DFT results

DFT (PBEsol) gives a scandium substitutional on niobium (8-fold site) in gamma-Nb5Si3 (1 in every 20 substituted) a DOS near EF (about ±0.4 eV) of 0.748 states/eV per atom.
r2SCAN+D3(BJ)-ATM gives Nb substituting for In in In in I4/mmm (1 in 32) a DOS near EF (about ±0.4 eV) of 0.439 states/eV per atom.
rMS-RPBEl predicts that a neutral Cr vacancy (8-fold site) in Cr3Al4 in I4/mmm (35-atom cell) has a DOS near EF (about ±0.4 eV) of 0.508 states/eV per atom, a spin polarization ratio near the Fermi energy of -14.97 %, a net magnetic moment of the simulation cell (spin only) of 8.586 μ_B and a largest atomic spin magnetic moment of 2.220 μ_B.
HSE06 hybrid DFT predicts that MoAl5 in P6322, No. 182 has a DOS near EF (about ±0.4 eV) of 0.162 states/eV per atom.
DFT (PBEsol) predicts that a neutral missing germanium atom (next to 6 Fe and 3 Mn) in MnFeGe in P-62m, No. 189 (27-atom host supercell) has a DOS near EF (about ±0.4 eV) of 0.884 states/eV per atom, a spin polarization ratio near the Fermi energy of -15.04 %, a net magnetic moment of the simulation cell (spin only) of 42.76 μ_B and a largest atomic spin magnetic moment of 2.877 μ_B.
rMS-RPBEl gives an oxygen substitutional on boron (6-fold site) in ZrIr3B4 in P63/m, No. 176 (1 in every 16 substituted) a DOS near EF (about ±0.4 eV) of 0.227 states/eV per atom.
HSE06 hybrid DFT gives a manganese substitutional on platinum in Pt2In3 in P-3m1, No. 164 (1 in every 12 substituted) a DOS near EF (about ±0.4 eV) of 0.223 states/eV per atom, a spin polarization ratio near the Fermi energy of -3.21 %, a net magnetic moment of the simulation cell (spin only) of 4.08 μ_B and a largest atomic spin magnetic moment of 4.324 μ_B.
DFT-LDA gives Mg5Rh4Ga2 in P-1 a DOS near EF (about ±0.4 eV) of 0.271 states/eV per atom.
SCAN+rVV10 gives CaC12 in P6/mmm, No. 191 a DOS near EF (about ±0.4 eV) of 0.177 states/eV per atom.
vdW-DF2 gives a nickel substitutional on platinum in Pt2CuAl3 in P-4m2, No. 115 (1 in every 8 substituted) a DOS near EF (about ±0.4 eV) of 0.425 states/eV per atom.
HSE12s predicts that a cobalt substitutional on copper (site 1 of 4) in Mg3ZrCu8 in P3m1, No. 156 (1 in every 24 substituted) has a DOS near EF (about ±0.4 eV) of 0.364 states/eV per atom, a spin polarization ratio near the Fermi energy of -0.42 %, a net magnetic moment of the simulation cell (spin only) of 1.959 μ_B and a largest atomic spin magnetic moment of 2.020 μ_B.
DFT (PBEsol) gives Ru2PN3 in Pm, No. 6 a DOS near EF (about ±0.4 eV) of 0.373 states/eV per atom and a mixing energy relative to RuN2 and RuP2 in the Pnnm structure of 122.8 meV atom⁻¹.